DFT results

formula  symmetry  method  result
Cr2Te2Se  R-3m  r²SCAN+rVV10  total magnetic moment per atom 0.00 μB per atom
Ti<sub>3</sub>TaSn<sub>2</sub>  Cmmm  DFT (r2SCAN)  unscreened free-carrier plasma energy ħω_p 2.91 eV; minimum principal-axis bare plasma energy ħω_p,min 2.70 eV; lowest plasmon excitation energy 17.27 eV; Q<sub>LSP</sub> (−ε′/ε″) at 633 nm 0.02; solar absorptance α<sub>s</sub> (opaque) 44 %; T<sub>lum</sub> (film thickness 10 nm) 23 %
NbV<sub>4</sub>Mn<sub>5</sub>  P4/mmm  DFT (r2SCAN)  single-crystal elastic constant C11 220 GPa; single-crystal elastic constant C12 48.5 GPa; single-crystal elastic constant C13 51.1 GPa; single-crystal elastic constant C33 197 GPa; single-crystal elastic constant C44 83.7 GPa; single-crystal elastic constant C66 67.9 GPa
Rb2MgGeBr6  Fm-3m  r²SCAN+rVV10  atomic volume 31.4 Å³ per atom